Simulation summary

When the reaction Hf-O + H2 → Hf-H + H-O of one molecule with one Hf-O bond in a-Hf2Si2O5N2 (at one 1.96 Å bond picked for a low transition state, with the attacked Hf bonded to 4 O and 2 N, and the leaving O to 1 Si and 1 Hf at an angle of 131° to the bond, with the molecule beside it, before it reacts) is calculated with r2SCAN+rVV10 (remark: a learned potential made the glass), the QTAIM charge of the attacked Hf center is 2.53 e, the leaving O Bader charge is -1.45 e, the Bader effective charge of the attacking H atom from the molecule is -0.03 e and the net atomic charge of the transferred H from Bader analysis is 0.02 e.